{"compound": "H interstitial in amorphous In-Zn-O (In:Zn = 1:5)", "method": "HSE06 (relaxed in HSE06)", "remark": "a learned potential made the glass; not checked against measurements; some of its traps are shallow in r2SCAN, and may ionise in a larger cell", "standard deviation among sites of the energy of the hydroxyl form with two neighbouring trapped electrons minus that of the hydride form in the -1 charge state [eV]": 0.38}
{"compound": "clean TiN(100)", "system": "reaction [C5H4N]* + RuCp2 → C5H5* + [C5H4N]Ru(C5H5)* (RuCp2 = bis(cyclopentadienyl)ruthenium) at a full inhibitor layer of pyridine (bound by pyridine → C5H4N* + ½ H2; 4.5 per nm²), less one molecule per cell,, 1.78 nm² periodic slab, gas held at 10 Pa", "method": "transition-state theory on optB88-vdW//r2SCAN+rVV10", "remark": "not checked against measurements; a structure isn't fully relaxed; from a constrained structure, not a true saddle; with estimated vibrations", "base-10 logarithm of the unimolecular rate constant from the adsorbed state in s⁻¹ at 250 °C": -49.8}
{"compound": "the aqueous oxidation of the Si-Si bond of Si(SiH3)3-SiH3 (a cluster model of silicon) by HO2⁻", "system": "3 further explicit waters, etchant at 1 mol/L, multistep oxidation", "method": "B3LYP-D4/C-PCM", "remark": "this method missed its lab check", "free energy difference at 25 °C between the two points that fix the ωB97M-V barrier (upper minus lower) [kJ/mol]": 64.6}
{"compound": "the gas-phase dissociative electron attachment e⁻ + CuCp → Cu + Cp⁻", "method": "r2SCAN-D4//ωB97X-D3(BJ)", "remark": "not checked against measurements", "thermochemical threshold E_th(0 K) [eV]": 0.53}
{"compound": "gaseous Fe(PF3)2", "system": "name: bis(trifluorophosphine)iron", "method": "ωB97X-D3(BJ)", "iron–phosphorus distance (centre to ligand) [Å]": 2.090, "∠P–Fe–P [degrees]": 97}
{"compound": "(101) face of alpha-cristobalite SiO2 carrying 4.9 hydroxyls per square nanometre as single silanols", "system": "Cl atom (bonded to In; accepting an H bond from O; one of 3 alike) of intact adsorbed InCl3, surface coverage 0.61 nm⁻²", "method": "r2SCAN ΔSCF on r2SCAN+rVV10 geometries", "remark": "not checked against measurements", "ΔE_B(Cl 2p3/2) relative to In-bonded Cl in InCl3 gas [eV]": -1.03, "Cl 2p3/2 binding-energy shift excluding final-state relaxation, relative to Cl bound to In in gaseous InCl3 [eV]": -0.44, "screening contribution to the Cl 2p3/2 binding energy shift with respect to Cl bound to In in gaseous InCl3 [eV]": -0.59}
{"compound": "Al3Sc", "system": "open step along [11-2] on the (111) surface, L12 structure, unreconstructed, one layer high, from the vicinal (243) surface with terraces 8.6 Å wide, second lowest-energy edge termination in PBEsol at midway chemical potentials, whose least coordinated atom is Al with 6 neighbours, with 0.33 fewer Sc atoms per period than the crystal and its terraces would have", "method": "LDA on rescaled PBEsol geometries", "remark": "such dipoles came out smaller than the few measured ones", "step dipole per period along the edge (positive values lower the work function) [D]": 0.026}
{"compound": "P42/nmc ZrO2 containing 6.25 cation% Al, compensating O vacancies on 1.56% and further uncompensated O vacancies on 3.12% of the O sites", "system": "zero stress, one Zr30Al2O61 special quasirandom structure (SQS)", "method": "DFT-r2SCAN", "remark": "not checked against measurements", "ε_∞ (mean)": 5.38}
{"compound": "amorphous HfO2 with 6.7 OH per square nanometre, following O-H* + MoO2Cl2 → O-MoO2Cl* + HCl", "system": "reaction MoO2Cl* + H2 → MoHOCl(OH)*, simulation cell cross-section 1.19 nm²", "method": "optB88-vdW//r2SCAN+rVV10", "remark": "not checked against measurements; a lower path may exist; one patch of a glass that a learned potential made", "activation barrier relative to the adsorbed state [eV]": 1.52, "saddle-point energy relative to the isolated reactants [eV]": 1.39}
{"compound": "single Cu atom on unsupported graphene with a six-carbon pore, one hexagon in size, whose 6 pore-edge atoms are substituted by O", "system": "at its adsorption site", "method": "r2SCAN+rVV10", "remark": "this method missed its lab check", "out-of-plane distance from the center plane of the sheet [Å]": 2.06}
{"compound": "Al3Ni", "space_group": "Pnma, #62", "system": "off-stoichiometric, +0.2 at.% Al", "method": "RPBE + transition-state theory with r2SCAN vibrations", "remark": "the same calculation in r2SCAN missed its lab check on diffusion in compounds; leaves out a mechanism that could be faster; a lower path may exist", "Arrhenius activation energy of the b-axis net-transport diffusion coefficient (not the tracer one) of Ni at 300 °C [eV]": 2.06, "log10 D_Ni (cm²/s) at 100 °C, ∥ b, net transport, not tracer": -30.3, "log10 D_Ni (cm²/s) at 300 °C, ∥ b, net transport, not tracer": -20.6, "log10 D_Ni (cm²/s) at 400 °C, ∥ b, net transport, not tracer": -17.9}
{"compound": "S diffusion along the Σ9 (221)[1-10] STGB in fcc Cu", "method": "RPBE", "remark": "the same calculation in r2SCAN missed its lab check", "E_m of the S–vacancy complex on Cu sites, ∥ [1-10] [eV]": 0.26, "E_m of the S–vacancy complex on Cu sites, ∥ [11-4] [eV]": 0.56, "E_m of the S interstitial/interstitialcy along [1-10] [eV]": 0.41, "E_m of the S interstitial/interstitialcy along [11-4] [eV]": 0.90}